Simulation summary

Crystal & Case & Method & Remark & Result \\
\hline
SiMe3(NMe2) adsorbed on α-cristobalite SiO2(101) with 4.9 Si-CH3 per nm² & coverage 0.61 per nm², intact & r²SCAN+rVV10 & - & shortest nonbonded distance from adsorbate N to surface H 2.30 Å \\
N$_{2}$ adsorbed on an amorphous Si$_{3}$N$_{4}$ surface carrying 4.3 NH$_{2}$ and 4.3 NH groups per nm² & coverage 0.86 per nm², intact & r²SCAN+rVV10 & one small patch, and a learned potential made the glass; the surface is metastable, as it has a lower form & shortest nonbonded distance from adsorbate N to surface H 2.50 Å; largest change in N-N bond length on adsorption 0.000 Å \\
NH$_{3}$ on 1 ML H-capped Si(111) (one H atop each top Si) & coverage 0.87 per nm², intact & r²SCAN+rVV10 & - & shortest nonbonded distance from adsorbate N to surface H 2.65 Å; largest change in N-H bond length on adsorption 0.001 Å \\
SiMe3(NMe2) adsorbed on 4H-SiC(0001), with one H on each top Si atom & coverage 1.02 per nm², intact & r²SCAN+rVV10 & - & shortest nonbonded distance from adsorbate N to surface H 2.72 Å \\